Computed values

According to HSE06, Ba₈SiGe₃O₁₆ (Pm) has an avg. distance from Si to its 4 NNs of 1.641 angstrom and an avg. distance from Ge to its 4 NNs of 1.755 angstrom.

At the HSE06 level, Ca₂Ti₂SnSiO₁₀ (C2) shows an avg. distance from Si to its 4 NNs of 1.644 angstrom and an avg. distance from Sn to its 4 NNs of 1.916 angstrom.

At the r²SCAN level, CaMgSi2Ge (Pm) shows an avg. distance from Si to its 4 NNs of 2.531 angstrom and an avg. distance from Ge to its 4 NNs of 2.527 angstrom.

According to r²SCAN, La₂Co₄Si₃Ge (Amm2) has an avg. distance from Si to its 4 NNs of 2.267 angstrom.

According to r²SCAN, Ge₄Si (C2/m) has an avg. distance from Si to its 4 NNs of 2.407 angstrom.

At the r²SCAN level, Pb₃SiGe₄ (Pmm2) shows an avg. distance from Si to its 4 NNs of 2.546 angstrom.